First-principles data

Q: What does LDA on r²SCAN+rVV10 geometries give for a free-standing (011) film of 8 cation layers cut from polar orthorhombic (Pca21) Hf0.5Zr0.5O2 (polar axis c, Hf and Zr in alternate planes, with 1 HF taken up on each face per 37 Å² cell) (remark: not checked against measurements; includes the effect of the field from its faces' net charge; it may have no barrier to the lower form; only metastable)?
A: The surface excess energy per unit area relative to the parent crystal and gaseous HF at 0 K, averaged over both sides is 0.746 J m-2 and the E_rel w.r.t. monoclinic P21/c bulk and HF(g) at 0 K is 261.5 meV per cation.

Q: What does one-shot HSE06 on r²SCAN+rVV10 orbitals and geometries give for a free-standing (100) film of 8 cation layers cut from tetragonal (P42/nmc) HfO2 (indexed on a 3.6 × 3.6 × 5.2 Å cell, with 1 × (O replaced by NH) on each face per 37 Å² cell) (remark: not checked against measurements; the film left that phase as it relaxed, and what it became depends on the search)?
A: The excess energy normalised to surface area, averaged over both sides, taking the crystal and free NH3 and H2O at 0 K as zero is 1.671 J m-2 and the total energy referenced to the monoclinic (P21/c) bulk crystal and isolated NH3 and H2O at T = 0 K is 634.9 meV per cation.

Q: What does one-shot HSE06 on r²SCAN+rVV10 orbitals and geometries give for a slab model of the tetragonal ZrO2 (001) surface (P42/nmc, free-standing, 6 cation layers) (1 adsorbed HCl per face per 26 Å² surface unit cell, indices based on a 3.6 × 3.6 × 5.2 Å unit cell) (remark: not checked against measurements; the film left that phase as it relaxed, and what it became depends on the search)?
A: The surface excess energy per unit area relative to the parent crystal and gaseous HCl at 0 K, averaged over both sides is 0.235 J m-2, the E_rel w.r.t. monoclinic P21/c bulk and HCl(g) at 0 K is 159.8 meV per cation and the average adsorption energy E_ads per HCl molecule, referenced to the clean slab (negative if favourable) is -1.668 eV.